Computed values

At the PET-OMat-S (machine-learned potential) level, ZnSnS2 (Pmmm) shows a mean atomic volume of 20.8 Å^3/atom. At the GW (G0W0 from PBE) level, CsSrH3 (Pm-3m) (+2% uniaxial strain along [001]) shows a calculated lowest direct bandgap of 4.888 eV. At the r2SCAN level, trigonal Pd₇Ni₂Sn₂Sb (No. 164) (under 4 GPa pressure) shows a mean atomic volume of 15.2 Å^3/atom. According to AM05, tetragonal LaMnTiSn₂ (No. 119) (remark: doubtful) has a calculated electronic band gap of 0.00 eV. At the optB88-vdW level, cubic ScIr₂In (No. 225) shows an enthalpy of formation of -0.67 eV atom⁻¹. According to PET-OMat-S (machine-learned potential), rhombohedral Co₂AuSn₄ (No. 166) has a lowest ω_opt(Γ) (< 0 if imaginary) of 67.75 1/cm. According to PET-OMat-S (machine-learned potential), orthorhombic CuAgPtNiAl₄ (No. 47) (remark: without LO-TO splitting) has a highest-frequency Γ mode without LO–TO splitting of 334 1/cm. According to r2SCAN, Mn3Pt (P-4m2) (+1.5% biaxial strain in the (100) plane) has a D(E) averaged from about 0.4 eV below to about 0.4 eV above E_F of 0.604 states/eV per atom and a maximum local spin moment of 3.443 μ_B. Experiment gives unstrained Mn3Pt (Cu3Au type, Pm-3m) an ordered moment of 3 μB (for Mn, 77 K, atomically ordered). According to PBEsol, cubic Ba₂GaSbO₆ (No. 225) (remark: without LO-TO splitting) has a highest-frequency Γ mode without LO–TO splitting of 718 1/cm. According to MS-PBEl, tetragonal HfPd (No. 129) has a mean atomic volume of 17.9 Å^3/atom. At the PBEsol level, triclinic Ti₂Ta₂Ru₂Co₃Ni₃ (No. 1) shows a mean atomic volume of 12.8 Å^3/atom. At the HSE06 level, tetragonal MgHfO₃ (magnesium hafnate) (No. 99) shows a calculated lowest direct bandgap of 3.935 eV.